DFT results

r2SCAN gives Sc3YAl8 (P3m1, No. 156) a phonon-limited in-plane resistivity ρ_ab at 300 K of 20.37 uOhm cm, a phonon-limited resistivity along the c axis at 300 K of 18.65 uOhm cm, an electron-phonon coupling parameter of 0.270 and an electron mean free path at 300 K of 8.514 nm.

HSE06 gives Au2In (I4/mmm) (remark: doubtful: it includes the strain energy of another functional's geometry) an E_f of -0.16 eV atom⁻¹.

PBEsol predicts that rock-salt CsF (Fm-3m) (+2.25% biaxial strain in the (001) plane) has a computed band-gap energy of 5.21 eV. Experiment gives unstrained CsF (rocksalt, Fm-3m) a band gap of 9.9 eV.

r2SCAN-L predicts that CaAg3Ga2 (Cmmm, No. 65) (+2% equibiaxial strain in (001)) has a D(E) averaged from about 0.2 eV below to about 0.2 eV above E_F of 0.362 states/eV per atom and a ⟨σ_∥⟩ (tension positive) of 2.208 GPa.

PET-OMat-S (machine-learned potential) predicts that stannite-type Ag2ZnGeS4 (remark: without LO-TO splitting) has a highest Γ-point phonon frequency of 350 1/cm.

mTASK gives CaCdVO4 (Cm, No. 8) a magnetic moment of 0.14 μB per atom.

HSE06 gives In4GaSb3Te3 (Pmm2, No. 25) a computed band-gap energy of 0.58 eV.

r2SCAN+SOC gives Ca2CuZn3 (R-3m, No. 166) a V/N of 18.9 Å3/atom.

HSE06+D3 predicts that OsO4 (I-42m) (at 4 GPa) has a lowest zone-centre optic mode frequency (negative when imaginary) of 138.7 1/cm.

PET-OMAD-S (machine-learned potential) gives Zr4CN (Cmmm, No. 65) (+2% equibiaxial strain in (010)) (remark: without LO-TO splitting) a highest Γ-point phonon frequency of 594 1/cm.

r2SCAN gives NbAsS (Immm) an E_f of -0.82 eV atom⁻¹.

r2SCAN predicts that CsHgBiF6 (P312, No. 149) has a V/N of 23.2 Å3/atom.

r2SCAN predicts that CsHgBrI2 (P21/m) has a V/N of 47.1 Å3/atom.

r2SCAN0 predicts that Zn2HgPI3 (Pm, No. 6) has a computed band-gap energy of 3.39 eV.

r2SCAN gives SnHf2SiO8 (Immm, No. 71) (remark: without LO-TO splitting) a highest Γ-point phonon frequency of 835 1/cm.

LDA gives BaZn2GaSn (Fmm2, No. 42) a D(E) averaged from about 0.4 eV below to about 0.4 eV above E_F of 0.343 states/eV per atom.